formula, symmetry, system, method, remark, result, measured
Ti8Cd3Cu, "C2/m, no. 12", -, r2SCAN, -, ΔEf -0.06 eV per atom, -
ZrS2Br2, "C2/m, no. 12", -, r2SCAN+D3(BJ), doubtful, me* 1.82 m0, -
TiPt2S2Se4, "P-3m1, no. 164", "I_Se defect (site 1 of 2), site fraction 1/16", r2SCAN+D3(BJ), -, substitutional energy 0.72 eV, -
Ti6InBi, "Pm-3, no. 200", "neutral V_In defect, 32 atoms per supercell, pure elements as reference", HSE06, doubtful: it includes the strain energy of another functional's geometry, energy of formation 4.00 eV, -
RhBO3, "R-3c, no. 167", "Pt_Rh defect, site fraction 1/8", mTASK, -, calculated largest spacing between adjacent energy levels near the Fermi level 1.268 eV; calculated HOMO-LUMO energy gap ΔEHL 0.000 eV, -
ZrTi2VN4, F222, "neutral V-on-Ti antisite (site 2 of 2), 32-atom cell, from the pure elements", SevenNet-0 (machine-learned potential), doubtful, energy of formation 1.63 eV, -
Ca2Zn4In3Ga, "P-4m2, no. 115", -, optPBE-vdW, -, average DOS within approximately ±0.4 eV of the Fermi level 0.371 states/eV per atom, -
Hf3GeO8, "P2/m, no. 10", "neutral V_Hf defect (site 2 of 2), 24 atoms per supercell", HLE16, -, net spin magnetisation per cell 4.001 Bohr magnetons; maximum site-projected spin moment 0.744 Bohr magnetons, -
BeZnTe2, -, "(010) film, about 8 Å thick ({11-20} on the underlying hexagonal axes)", r2SCAN, -, IP 5.66 eV, -
BaSrMgAs2, Cmc21, "(100) surface, 4.5 Å film", PBEsol, -, electron affinity χ 1.66 eV, -
cubic Nb3Sn, -, "La_Nb defect, site fraction 1/24", LDA, -, average DOS within approximately ±0.4 eV of the Fermi level 1.128 states/eV per atom, -
CsFeI3, "C2/m, no. 12", -, SCAN+rVV10, doubtful: it includes the strain energy of another functional's geometry, ΔEf -1.13 eV per atom, -
ordered HfSe1.5Te0.5, "C2/m, no. 12", "neutral V_Se defect (site 2 of 3), 24 atoms per supercell, pure elements as reference", rVV10, -, energy of formation 3.89 eV, -
CsNaSb, I4/mmm, "(100) surface, 5.5 Å film", HSE06, doubtful: this k-mesh is coarse for a metal, IP 1.58 eV, -
MoRu4Co, "P-6m2, no. 187", "(11-20) surface plane, slab thickness = 6.7 Å", PET-OMat-S (machine-learned potential), -, surface energy per unit area 2.79 J/m^2, -
ordered Sr0.8Ca0.2O, "I4/m, no. 87", "(001) surface plane, slab thickness = 5.1 Å", HSE06, -, electron affinity χ 0.97 eV, -
CaTi2N3, "Immm, no. 71", "(010) surface plane, slab thickness = 10.3 Å", MS-B86bl, -, work function Φ 2.52 eV, -
Pd4AuIn, "C2/m, no. 12", "(100) surface plane, slab thickness = 8.4 Å", r2SCAN, -, mean nearest-neighbour distance 2.744 angstrom; film thickness (nucleus to nucleus) 6.882 angstrom; minimum distance between any two atoms 2.727 angstrom, -
BaSr2Pb2Nb4O15, P3m1, -, r2SCAN, -, volume 13.7 A^3/atom, -
RbCaF3, P4/mbm, "(100) surface, 12.5 Å film", LDA, -, electron affinity χ 1.20 eV, -
α-PbO2-type GeO2, -, -, DD-r2SCANH, -, calculated electronic band gap 4.90 eV, "GeO2 (rutile, P42/mnm): band gap 4.68 eV"
RhPd4Zn5, "P4/mmm, no. 123", -, r2SCAN+SOC, -, average DOS within approximately ±0.4 eV of the Fermi level 0.263 states/eV per atom, -
monoclinic LaTaO4, P21/c, "Sr substituting for La, 1 in 4", HSE06, doubtful: it includes the strain energy of another functional's geometry, substitutional energy 4.52 eV, -
TiHf2TaSe8, "P2/m, no. 10", "Cl_Se defect (site 2 of 4), site fraction 1/16", HISS, doubtful: a reported test of magnetic order or of stability may not show what is said of it, average DOS within approximately ±0.4 eV of the Fermi level 0.128 states/eV per atom, -